According to HSEsol, orthorhombic CoMnRuSn in Pmmm has a density of states within about 0.4 eV of the Fermi level of 0.417 states/eV per atom, a spin polarisation near the Fermi level of -25.77 %, a highest zone-centre vibration of the computed cell of 270.5 cm⁻¹ and a largest spin moment on one atom of 4.112 μB.
According to WC, hexagonal B₄TaZr in P6/mmm (1:1 superlattice) has a density of states within about 0.4 eV of the Fermi level of 0.233 states/eV per atom.
According to r²SCAN-L, hexagonal Ge₂V in P6₂22 has a density of states within about 0.4 eV of the Fermi level of 0.525 states/eV per atom.
At the DFT-r2SCAN level, orthorhombic CaCo₂SbSi in Fmm2 shows a density of states within about 0.4 eV of the Fermi level of 0.581 states/eV per atom and a highest zone-centre vibration of the computed cell of 388.2 cm⁻¹.
According to DFT-r2SCAN, monoclinic La₆OSTe₄ in C2/m has a density of states within about 0.4 eV of the Fermi level of 0.573 states/eV per atom.
According to DFT-r2SCAN, orthorhombic Ni₂Ta in Cmmm has a density of states within about 0.4 eV of the Fermi level of 1.090 states/eV per atom and a highest zone-centre vibration of the computed cell of 242.1 cm⁻¹.
At the N12 level, Ni3Sn2Pb in R32 shows a density of states within about 0.4 eV of the Fermi level of 0.524 states/eV per atom.
At the PBEsol+SOC level, orthorhombic CGe₂Si₅ in Amm2 shows a density of states within about 0.4 eV of the Fermi level of 0.110 states/eV per atom.
At the r²SCAN+D3(BJ)-ATM level, rhombohedral Al₆Cu₂NbTi₃ in R3m shows a density of states within about 0.4 eV of the Fermi level of 0.707 states/eV per atom and an energy of mixing from Nb2CuAl3 and Ti2CuAl3 in the R-3m structure of 17.84 meV/atom.
At the DFT-PBEsol level, monoclinic AlCuSSe in Cm shows a density of states within about 0.4 eV of the Fermi level of 0.151 states/eV per atom, a shear modulus (Hill average) of 23.40 GPa, a Young's modulus (Hill average) of 63.64 GPa, a highest zone-centre vibration of the computed cell of 486.3 cm⁻¹, an energy of mixing from CuAlSe2 and CuAlS2 in the P3m1 structure of 13.21 meV/atom and a Poisson's ratio (Hill average) of 0.360.
According to HISS, La2Rh2Ag in P2/m has a density of states within about 0.4 eV of the Fermi level of 0.419 states/eV per atom.
At the DFT-PBEsol level, CrPt4Pd in Pmmm shows a density of states within about 0.4 eV of the Fermi level of 1.234 states/eV per atom, a spin polarisation near the Fermi level of 18.06 %, a highest zone-centre vibration of the computed cell of 229.1 cm⁻¹ and a largest spin moment on one atom of 1.397 μB.
At the DFT (LDA) level, L10 MnPd in P4/mmm shows a density of states within about 0.4 eV of the Fermi level of 0.646 states/eV per atom and a largest spin moment on one atom of 3.472 μB. In the lab, MnPd (CuAuI type, P4/mmm) shows an ordered moment of 4.4 μB (for Mn, 298 K, neutron diffraction).
According to PBEsol+D3(BJ), monoclinic AlGaLa₆Tl₄ in C2/m has a density of states within about 0.4 eV of the Fermi level of 0.851 states/eV per atom.
According to DFT-HSE06, CuNi3 in Fmmm has a density of states within about 0.4 eV of the Fermi level of 0.372 states/eV per atom, a spin polarisation near the Fermi level of -40.34 % and a largest spin moment on one atom of 0.952 μB.
At the optB88-vdW level, cubic AuGaMg in F4̄3m shows a density of states within about 0.4 eV of the Fermi level of 0.393 states/eV per atom.
According to HSE06+D3(BJ), triclinic GeIr₂Se₈Sn in P1̄ has a density of states within about 0.4 eV of the Fermi level of 0.427 states/eV per atom.
At the DFT-PBEsol level, Pt3Sn2Pb in R32 shows a density of states within about 0.4 eV of the Fermi level of 0.402 states/eV per atom.
According to AM05, tetragonal Au₄La₃Y₃Zn₂ in I4/mmm has a density of states within about 0.4 eV of the Fermi level of 0.811 states/eV per atom.
At the HSE12s level, hexagonal Co₆GaPb₄Zn in P6/mmm (remark: doubtful: the cell isn't fully relaxed) shows a density of states within about 0.4 eV of the Fermi level of 0.380 states/eV per atom, a spin polarisation near the Fermi level of -4.22 % and a largest spin moment on one atom of 2.144 μB.
According to DFT-PBEsol, orthorhombic AuMoRu in Fmm2 has a density of states within about 0.4 eV of the Fermi level of 0.783 states/eV per atom and a highest zone-centre vibration of the computed cell of 239.3 cm⁻¹.
At the optB88-vdW level, trigonal S₂Se₅Sn₄Te in P3m1 shows a density of states within about 0.4 eV of the Fermi level of 0.181 states/eV per atom.
At the AM05 level, tetragonal GeHfTa in P4/nmm shows a density of states within about 0.4 eV of the Fermi level of 0.390 states/eV per atom.
According to HSE03, orthorhombic AsBa₂PY₂ in Imma (keeping the Ba₂Sc₂AsP lattice) has a density of states within about 0.4 eV of the Fermi level of 0.696 states/eV per atom.
At the WC level, orthorhombic C₂CaFe₂La in Imma shows a density of states within about 0.4 eV of the Fermi level of 0.890 states/eV per atom and an energy of mixing from CaFeC and LaFeC in the P4/nmm structure of 16.60 meV/atom.
According to OFR2, orthorhombic C₃NbTa₂ in Amm2 has a density of states within about 0.4 eV of the Fermi level of 0.757 states/eV per atom.
According to vdW-DF3-opt2, trigonal GeSnTe₃ in P3̄1m has a density of states within about 0.4 eV of the Fermi level of 0.358 states/eV per atom.
At the DFT-r2SCAN level, Hf3TaNb2Au2 in I4mm shows a density of states within about 0.4 eV of the Fermi level of 0.893 states/eV per atom, a highest zone-centre vibration of the computed cell of 201.4 cm⁻¹ and an energy of mixing from Ta2NbAu and Hf2NbAu in the P4/mmm structure of -2.113 meV/atom.
At the DFT-r2SCAN level, O₂PdRh delafossite shows a density of states within about 0.4 eV of the Fermi level of 0.203 states/eV per atom.
At the BEEF-vdW level, tetragonal CrN₂Ti in P4/mmm shows a density of states within about 0.4 eV of the Fermi level of 0.374 states/eV per atom, a spin polarisation near the Fermi level of -7.12 %, a highest zone-centre vibration of the computed cell of 535.6 cm⁻¹ and a largest spin moment on one atom of 2.468 μB.
According to DFT-PBEsol, orthorhombic AlMoV₂ in Immm has a density of states within about 0.4 eV of the Fermi level of 1.084 states/eV per atom.
At the DFT-PBEsol level, LaSc2Ga3 in P4/mmm shows a density of states within about 0.4 eV of the Fermi level of 0.587 states/eV per atom and a highest zone-centre vibration of the computed cell of 256.1 cm⁻¹.